DFT results

Within DFT-PBEsol, Ga4Al2Sb3N3 (Pm) is found to have a formation energy per atom of -0.28 eV atom⁻¹.
NaMnP(100) (P4/nmm) (3.8 Å thick layer) was studied in DFT-PBE, where its γ_surf equals 0.87 J/m2.
A neutral Be antisite on the Si site in Be4NiSi (F-43m) (24-atom supercell) was studied in DFT-PBEsol, where its mean outward relaxation of the nearest neighbours around the defect equals -0.011 Å and its maximum host-atom displacement equals 0.024 Å.
Within DFT-HSE06, ordered RuSbTe0.5S0.5(001) (P2_1) (12.0 Å thick layer) is found to have a computed energy gap of 0.15 eV.
Within DFT-PBE, copper(II) aluminate (Fd-3m) (remark: doubtful: the average over energy may be far from the value at the Fermi level itself, and can even change the other way) is found to have an average DOS within approximately ±0.4 eV of the Fermi level of 0.447 states/eV per atom and an electron spin polarization in an energy window around E_F of -76.50 %.
Within DFT-PBEsol, CuTiO2(11-20) (R-3m) (7.3 Å thick layer) is found to have an average DOS within approximately ±0.2 eV of the Fermi level of 0.356 states/eV per atom.
Within DFT-PBE, Sb incorporated on the Cd sublattice (site 2 of 2) in CdAlGaS4 (P2) (1 of 4 replaced) (remark: doubtful: the moment doesn't fit the electron count, so bands are partly filled on this k-mesh) is found to have a total magnetic moment per cell of 0.706 μB and a largest local spin magnetic moment μ_spin of 0.197 μB.
Within DFT-PBEsol, Al2B2As3Sb(010) (Cm) (3.7 Å thick layer) is found to have a computed minimum direct band gap of 1.534 eV.
Within DFT-r2SCAN, a neutral missing Hf atom in HfZrTiN3 (P3m1) (24 atoms per supercell, pure elements as reference) (remark: doubtful: it includes the strain energy of another functional's geometry) is found to have a defect formation enthalpy ΔH_f of 2.54 eV.
Al2GaAs3 (Imm2) was studied in HSE06@PBE, where its computed energy gap equals 2.06 eV.
Within DFT-PBE, a neutral H interstitial in alpha-cristobalite SiO2 (P41212) (24-atom cell) is found to have a total magnetic moment per cell of 1 μB.
Within DFT-PBE, Au incorporated on the Pt sublattice (site 2 of 4) in Pt4NiSi5 (P3m1) (1 of 12 replaced) is found to have an average DOS within approximately ±0.4 eV of the Fermi level of 0.346 states/eV per atom.